Computed values

Ge2PtSe3S3 (Cm) was studied in r²SCAN-L (remark: doubtful: it includes the strain energy of another functional's geometry), where its energy of formation equals -0.31 eV per atom.
Within r2SCAN, PdNiSi2 (Pmm2) is found to have an energy of formation of -0.39 eV per atom.
trigonal strontium ruthenium oxide SrRu₂O₆ (P-31m) was studied in SOGGA11, where its energy of formation equals -1.22 eV per atom.
Within r2SCAN, LaCdSi2 (P-3m1) is found to have an energy of formation of -0.41 eV per atom.
cubic intermetallic SrCu₄In (F-43m) was studied in rev-vdW-DF2 (remark: doubtful: it includes the strain energy of another functional's geometry), where its energy of formation equals -0.10 eV per atom.
Within r²SCAN+D4, orthorhombic K₂AgLiTeSe (I2₁2₁2₁) (remark: doubtful: it includes the strain energy of another functional's geometry) is found to have an energy of formation of -1.03 eV per atom.
tetragonal Pb₂CuO₂F₂ (I4/mmm) was studied in HSE06, where its energy of formation equals -1.37 eV per atom.
Within HSE06, trigonal magnesium mercury zinc sulfide MgHg₂Zn₃S₆ (P3m1) is found to have an energy of formation of -0.80 eV per atom.
Within MACE-MPA-0 (machine-learned potential), tetragonal Cs₂RuBr₂Cl₄ (I4/mmm) is found to have an energy of formation of -1.33 eV per atom.
Within HSE06, NiAuIn (Imma) is found to have an energy of formation of -0.15 eV per atom.
monoclinic intermetallic Na₃RbAg₂Bi₂ (Pm) was studied in r2SCAN, where its energy of formation equals -0.34 eV per atom.
rhombohedral lanthanum aluminum gallium oxide La₂AlGaO₆ (R-3) was studied in LDA (remark: doubtful: it includes the strain energy of another functional's geometry), where its energy of formation equals -3.39 eV per atom.
Within PET-MAD-S 1.6 (machine-learned potential), monoclinic Sb₃AlN₃As (Pm) is found to have an energy of formation of 0.00 eV per atom.
Within PET-MAD-S 1.6 (machine-learned potential), tetragonal hafnium zirconium gallium antimonide HfZr₃Ga₄Sb₄ (I4mm) is found to have an energy of formation of -0.51 eV per atom.
trigonal hafnium zirconium titanium sulfide HfZrTiS₆ (P3m1) was studied in r²SCAN+D3(BJ), where its energy of formation equals -1.76 eV per atom.
tetragonal barium titanium ruthenium arsenide BaTiRuAs₂ (I-4m2) was studied in optB86b-vdW (remark: doubtful: it includes the strain energy of another functional's geometry), where its energy of formation equals -0.86 eV per atom.
Within r2SCAN, Lu3RhNi2 (P4/mmm) is found to have an energy of formation of -0.62 eV per atom.
Within LAK, tetragonal intermetallic MgHf₂Zr (P4mm) is found to have an energy of formation of 0.03 eV per atom.
trigonal calcium copper arsenide CaCu₂As₂ (P-3m1) was studied in HSE06 (remark: doubtful: it includes the strain energy of another functional's geometry), where its energy of formation equals -0.44 eV per atom.
Within HSE06, orthorhombic intermetallic Zr₅Al (Cmmm) is found to have an energy of formation of -0.16 eV per atom.
rhombohedral indium gallium thallium antimonide InGa₅TlSb₇ (R3m) was studied in LDA, where its energy of formation equals -0.08 eV per atom.
Within HSE06, trigonal Ga₂Al₂AsBi₃ (P3m1) (remark: doubtful: it includes the strain energy of another functional's geometry) is found to have an energy of formation of -0.08 eV per atom.
Within SOGGA11, tetragonal intermetallic HfCr₅Ga₂ (P-4m2) is found to have an energy of formation of 0.02 eV per atom.
Within TM, rhombohedral titanium gallium oxide Ti₂GaO (R3m) (remark: doubtful: the cell isn't fully relaxed) is found to have an energy of formation of -1.57 eV per atom.